DFT results

With TASK on r2SCAN+rVV10 geometries, we obtain for 2H-WSe₂ (P63/mmc) with a substitutional Mn_W density of 6.7×10²⁰ cm⁻³ (4.17% of the W sublattice) (no SOC, bulk layered, periodic neutral dopants at the undoped r2SCAN+rVV10 lattice constants, mm2 site) (remark: not checked against measurements; another form is close in energy, and other methods may prefer it; the valence band edge is ill-defined) a doping-induced shift of the lowest level of the split valence band edge (majority spin) of -0.200 eV, a spectral wt. (lowest VB-edge sublevel, maj. spin) of 63 %, a doping-induced shift of the second-lowest level of the split valence band edge (majority spin) of 0.288 eV, a spectral weight of the second-lowest-energy component of the split valence band maximum in the majority-spin channel of 21 %, a shift on doping of the third-lowest level into which the valence band edge splits, majority spin of 0.722 eV and a spectral weight of level 3 (third-lowest in energy) of the split valence band edge, majority spin of 12 %.
With TASK on r2SCAN geometries, we obtain for β-Ga2O3 (C2/m) with S on 1.11% of the O sites (6.3×10²⁰ cm⁻³) (periodic array of neutral dopants, site beside 3 Ga (1 of them tetrahedral), at the undoped r2SCAN lattice, no spin-orbit coupling) (remark: not checked against measurements) an energy of the lowest VBM-derived level in the doped crystal relative to the undoped VBM of -0.049 eV, a spectral weight of the lowest VBM-derived level of 44 %, a doping-induced shift of the second-lowest VBM-derived level of -0.001 eV, a spectral weight of the second-lowest sublevel of the split valence band edge of 30 %, a third-lowest valence band edge sublevel shift on doping of 0.464 eV and a SW of the third-lowest valence-band-edge sublevel of 12 %.
With DFT-r2SCAN, we obtain for the F-43m phase of InAs with Cl-for-As substitution at 6.25% of the As positions (doping level 1.1×10²¹ cm⁻³) (periodic array of neutral dopants, at the undoped r2SCAN+rVV10 lattice, site symmetry mm2, no spin-orbit coupling) (remark: not checked against measurements; the host is distorted throughout the cell) an energy of the lowest VBM-derived level in the doped crystal relative to the undoped VBM of -0.211 eV, a spectral weight of the lowest VBM-derived level of 51 %, a doping-induced shift of the second-lowest VBM-derived level of 0.010 eV and a spectral weight of the second-lowest sublevel of the split valence band edge of 27 %.
With HSE06 on r2SCAN geometries, we obtain for Zn₂SnO₄ (P₄₁₂₂), with 12.5% of Sn replaced by Ta (1.5 × 10^21 cm^-3) (regularly spaced neutral dopants, constrained to the pristine r2SCAN cell, no SO coupling) (remark: not checked against measurements) an energy of the lowest VBM-derived level in the doped crystal relative to the undoped VBM of -0.187 eV, a spectral weight of the lowest VBM-derived level of 11 %, a doping-induced shift of the second-lowest VBM-derived level of -0.065 eV, a spectral weight of the second-lowest sublevel of the split valence band edge of 58 %, a third-lowest valence band edge sublevel shift on doping of 0.027 eV and a SW of the third-lowest valence-band-edge sublevel of 21 %.
Calculations on 2H-WSe2 (P63/mmc) with O on 6.25% of the Se sites (2.0×10²¹ cm⁻³) (bulk layered crystal, periodic array of neutral dopants, at the undoped r2SCAN+rVV10 lattice, no spin-orbit coupling) with HSE06 on r2SCAN+rVV10 geometries (remark: not checked against measurements) yield an energy of the lowest VBM-derived level in the doped crystal relative to the undoped VBM of -0.756 eV, a spectral weight of the lowest VBM-derived level of 8 %, a doping-induced shift of the second-lowest VBM-derived level of 0.165 eV and a spectral weight of the second-lowest sublevel of the split valence band edge of 86 %.
With TASK on r2SCAN geometries, we obtain for Zn₂SnO₄ (P₄₁₂₂), with 12.5% of Zn replaced by Ta (3.1 × 10^21 cm^-3) (neutral dopants periodically arranged on sites of symmetry 1 with 6-fold oxygen coordination, undoped lattice constants from r2SCAN, SOC omitted) (remark: not checked against measurements; its carriers are neither clearly free nor bound) a doping-induced shift of the lowest level of the split valence band edge (majority spin) of -0.235 eV, a spectral wt. (lowest VB-edge sublevel, maj. spin) of 12 %, a doping-induced shift of the second-lowest level of the split valence band edge (majority spin) of -0.103 eV, a spectral weight of the second-lowest-energy component of the split valence band maximum in the majority-spin channel of 17 %, a shift on doping of the third-lowest level into which the valence band edge splits, majority spin of -0.047 eV and a spectral weight of level 3 (third-lowest in energy) of the split valence band edge, majority spin of 31 %.
Calculations on the P63mc phase of GaN incorporating 2.7×10²¹ Bi atoms per cm³ in place of 6.25% of its N atoms (regularly spaced neutral dopants, constrained to the pristine r2SCAN cell, no SO coupling) with LAK on r2SCAN geometries (remark: not checked against measurements; the doped cell is a semimetal) yield an energy of the lowest VBM-derived level in the doped crystal relative to the undoped VBM of -0.682 eV, a spectral weight of the lowest VBM-derived level of 9 %, a doping-induced shift of the second-lowest VBM-derived level of -0.194 eV, a spectral weight of the second-lowest sublevel of the split valence band edge of 64 %, a third-lowest valence band edge sublevel shift on doping of 2.598 eV and a SW of the third-lowest valence-band-edge sublevel of 15 %.
Calculations on hexagonal InN (P63mc) in which C substitutes for 2.78% of the In (dopant concentration 8.9×10²⁰ cm⁻³) (periodic array of neutral dopants, undoped r2SCAN lattice, site symmetry m, no SOC) with HSE06 on r2SCAN geometries (remark: not checked against measurements) yield an energy of the lowest VBM-derived level in the doped crystal relative to the undoped VBM of -0.144 eV, a spectral weight of the lowest VBM-derived level of 23 %, a doping-induced shift of the second-lowest VBM-derived level of -0.056 eV, a spectral weight of the second-lowest sublevel of the split valence band edge of 7 %, a third-lowest valence band edge sublevel shift on doping of 0.015 eV and a SW of the third-lowest valence-band-edge sublevel of 42 %.
Calculations on 2H-MoTe₂ (P63/mmc) with a substitutional Br_Te density of 2.6×10²⁰ cm⁻³ (1% of the Te sublattice) (bulk van der Waals crystal, ordered neutral dopants, lattice fixed at undoped-host r2SCAN+rVV10 values, m (Cs) site, without spin-orbit coupling) with LAK on r2SCAN+rVV10 geometries (remark: not checked against measurements; another form is close in energy, and other methods may prefer it) yield a doping-induced shift of the lowest level of the split valence band edge (minority spin) of -0.104 eV, a spectral weight of the lowest minority-spin level formed by the splitting of the top of the valence band of 10 %, an energy of the second-lowest minority-spin VBM-derived level relative to the undoped VBM of 0.006 eV and a spectral weight of the second-lowest-energy component of the split valence band maximum in the minority-spin channel of 89 %.
Calculations on diamond (Fd-3m) with 3.12% of the C atoms replaced by N (5.5×10²¹ cm⁻³) (periodic dopant array, charge state q = 0, cell fixed to the undoped r2SCAN lattice, local symmetry 3m, no SOC) with HSE06 on r2SCAN geometries (remark: not checked against measurements; the valence band edge is ill-defined) yield a doping-induced shift of the lowest level of the split valence band edge (minority spin) of -0.211 eV, a spectral weight of the lowest minority-spin level formed by the splitting of the top of the valence band of 65 %, an energy of the second-lowest minority-spin VBM-derived level relative to the undoped VBM of 0.332 eV and a spectral weight of the second-lowest-energy component of the split valence band maximum in the minority-spin channel of 29 %.
Calculations on heavily V-doped Si₃Ge (P-4m2) with 2.08% substitution on the Si sublattice (7.5×10²⁰ cm⁻³) (ordered alloy host, neutral periodic dopants, site surrounded by 2 Si and 2 Ge, undoped r2SCAN lattice kept, Wyckoff site symmetry mm2, no SOC) with TASK on r2SCAN geometries (remark: not checked against measurements; another form is close in energy, and other methods may prefer it) yield a doping-induced shift of the lowest level of the split valence band edge (majority spin) of -0.262 eV, a spectral wt. (lowest VB-edge sublevel, maj. spin) of 78 %, a doping-induced shift of the second-lowest level of the split valence band edge (majority spin) of 1.158 eV, a spectral weight of the second-lowest-energy component of the split valence band maximum in the majority-spin channel of 10 %, a shift on doping of the third-lowest level into which the valence band edge splits, majority spin of 1.303 eV and a spectral weight of level 3 (third-lowest in energy) of the split valence band edge, majority spin of 9 %.
Calculations on diamond (Fd-3m) with 0.781% of the C atoms replaced by Ga (1.4×10²¹ cm⁻³) (regularly spaced neutral dopants, constrained to the pristine r2SCAN cell, no SO coupling) with LAK on r2SCAN geometries (remark: not checked against measurements; its carriers are neither clearly free nor bound; the valence band edge is ill-defined) yield a doping-induced shift of the lowest level of the split valence band edge (minority spin) of -0.480 eV, a spectral weight of the lowest minority-spin level formed by the splitting of the top of the valence band of 51 %, an energy of the second-lowest minority-spin VBM-derived level relative to the undoped VBM of 0.662 eV and a spectral weight of the second-lowest-energy component of the split valence band maximum in the minority-spin channel of 47 %.
Calculations on HfS2 (P-3m1) with P on 5.56% of the S sites (1.7×10²¹ cm⁻³) (bulk layered compound, periodic impurities in the neutral charge state, lattice vectors from r2SCAN+rVV10 before doping, SOC off) with LAK on r2SCAN+rVV10 geometries (remark: not checked against measurements; the valence band edge is ill-defined) yield a doping-induced shift of the lowest level of the split valence band edge (minority spin) of -0.259 eV, a spectral weight of the lowest minority-spin level formed by the splitting of the top of the valence band of 35 %, an energy of the second-lowest minority-spin VBM-derived level relative to the undoped VBM of -0.090 eV, a spectral weight of the second-lowest-energy component of the split valence band maximum in the minority-spin channel of 12 %, a minority-spin ΔE of the third-lowest split VBM level relative to the undoped VBM of 0.565 eV and a spectral weight of the third-lowest split valence-band-edge level in the minority-spin channel of 50 %.
With DFT-r2SCAN, we obtain for hexagonal ZnO (P63mc) in which P substitutes for 1.39% of the Zn (dopant concentration 5.9×10²⁰ cm⁻³) (periodic dopant array, charge state q = 0, cell fixed to the undoped r2SCAN lattice, local symmetry 3m, no SOC) (remark: not checked against measurements) an energy of the lowest VBM-derived level in the doped crystal relative to the undoped VBM of -0.315 eV, a spectral weight of the lowest VBM-derived level of 19 %, a doping-induced shift of the second-lowest VBM-derived level of 0.108 eV and a spectral weight of the second-lowest sublevel of the split valence band edge of 68 %.
With HSE06 on r2SCAN geometries, we obtain for Cl_O-doped cubic SrTiO₃ (Pm-3m) at 4.17% O-site occupancy (2.1×10^21 cm^-3) (regularly spaced neutral dopants, constrained to the pristine r2SCAN cell, no SO coupling) (remark: not checked against measurements; forms that distort the whole host were lower) an energy of the lowest VBM-derived level in the doped crystal relative to the undoped VBM of -0.097 eV, a spectral weight of the lowest VBM-derived level of 57 %, a doping-induced shift of the second-lowest VBM-derived level of -0.002 eV and a spectral weight of the second-lowest sublevel of the split valence band edge of 33 %.
Calculations on MgZnO₂:F (space group Pmc2₁) with F substituting 6.25% of O, [F_O] = 2.6×10²¹ cm⁻³ (ordered alloy, periodic array of neutral dopants, site beside 2 Mg and 2 Zn, at the undoped r2SCAN lattice, site symmetry m, no spin-orbit coupling) with DFT-r2SCAN (remark: not checked against measurements; another form is close in energy, and other methods may prefer it) yield an energy of the lowest VBM-derived level in the doped crystal relative to the undoped VBM of -0.483 eV, a spectral weight of the lowest VBM-derived level of 9 %, a doping-induced shift of the second-lowest VBM-derived level of -0.073 eV and a spectral weight of the second-lowest sublevel of the split valence band edge of 77 %.
With DFT-r2SCAN, we obtain for AlAs (F-43m) with Ge on 3.12% of the As sites (6.8×10²⁰ cm⁻³) (periodic array of neutral dopants, at the undoped r2SCAN lattice, no spin-orbit coupling) (remark: not checked against measurements) an energy of the lowest VBM-derived level in the doped crystal relative to the undoped VBM of -0.379 eV, a spectral weight of the lowest VBM-derived level of 19 %, a doping-induced shift of the second-lowest VBM-derived level of 0.186 eV and a spectral weight of the second-lowest sublevel of the split valence band edge of 81 %.
Calculations on Zn2SnO4 (P4122) with Al on 12.5% of the Zn sites (3.1×10²¹ cm⁻³) (periodic array of neutral dopants, site beside 6 O, at the undoped r2SCAN lattice, no spin-orbit coupling) with LAK on r2SCAN geometries (remark: not checked against measurements; the valence band edge is ill-defined) yield an energy of the lowest VBM-derived level in the doped crystal relative to the undoped VBM of -1.603 eV, a spectral weight of the lowest VBM-derived level of 8 %, a doping-induced shift of the second-lowest VBM-derived level of -0.093 eV, a spectral weight of the second-lowest sublevel of the split valence band edge of 47 %, a third-lowest valence band edge sublevel shift on doping of 0.077 eV and a SW of the third-lowest valence-band-edge sublevel of 26 %.
With DFT-r2SCAN, we obtain for GaAs:Sn (F-43m, N_Sn = 3.4×10²⁰ cm⁻³, 1.56% of As sites) (regularly spaced neutral dopants, constrained to the pristine r2SCAN cell, no SO coupling) (remark: not checked against measurements; its carriers are neither clearly free nor bound; the valence band edge is ill-defined) an energy of the lowest VBM-derived level in the doped crystal relative to the undoped VBM of -0.284 eV, a spectral weight of the lowest VBM-derived level of 26 %, a doping-induced shift of the second-lowest VBM-derived level of 0.166 eV and a spectral weight of the second-lowest sublevel of the split valence band edge of 73 %.
Calculations on 2H-MoS₂ (P63/mmc) with a substitutional C_S density of 7.7×10²⁰ cm⁻³ (2.08% of the S sublattice) (bulk layered compound, periodic impurities in the neutral charge state, lattice vectors from r2SCAN+rVV10 before doping, SOC off) with r2SCAN on r2SCAN+rVV10 geometries (remark: not checked against measurements; the valence band edge is ill-defined) yield an energy of the lowest VBM-derived level in the doped crystal relative to the undoped VBM of -0.198 eV, a spectral weight of the lowest VBM-derived level of 70 %, a doping-induced shift of the second-lowest VBM-derived level of 0.504 eV and a spectral weight of the second-lowest sublevel of the split valence band edge of 25 %.
Calculations on InAs (F-43m) with F on 3.12% of the As sites (5.6×10²⁰ cm⁻³) (periodic array of neutral dopants, at the undoped r2SCAN+rVV10 lattice, site symmetry mm2, no spin-orbit coupling) with TASK on r2SCAN geometries (remark: not checked against measurements) yield an energy of the lowest VBM-derived level in the doped crystal relative to the undoped VBM of -0.106 eV, a spectral weight of the lowest VBM-derived level of 57 %, a doping-induced shift of the second-lowest VBM-derived level of -0.003 eV and a spectral weight of the second-lowest sublevel of the split valence band edge of 30 %.
Calculations on SiGe (F-43m) with O on 1.56% of the Ge sites (3.7×10²⁰ cm⁻³) (ordered alloy, periodic array of neutral dopants, at the undoped r2SCAN lattice, site symmetry mm2, no spin-orbit coupling) with DFT-r2SCAN (remark: not checked against measurements) yield an energy of the lowest VBM-derived level in the doped crystal relative to the undoped VBM of -0.090 eV, a spectral weight of the lowest VBM-derived level of 55 %, a doping-induced shift of the second-lowest VBM-derived level of 0.008 eV, a spectral weight of the second-lowest sublevel of the split valence band edge of 31 %, a third-lowest valence band edge sublevel shift on doping of 0.624 eV and a SW of the third-lowest valence-band-edge sublevel of 8 %.
With LAK on r2SCAN geometries, we obtain for Se_N-doped cubic BN (F-43m) at 3.12% N-site occupancy (2.7×10^21 cm^-3) (regularly spaced neutral dopants, constrained to the pristine r2SCAN cell, no SO coupling) (remark: not checked against measurements) an energy of the lowest VBM-derived level in the doped crystal relative to the undoped VBM of -1.245 eV, a spectral weight of the lowest VBM-derived level of 9 %, a doping-induced shift of the second-lowest VBM-derived level of 0.163 eV and a spectral weight of the second-lowest sublevel of the split valence band edge of 89 %.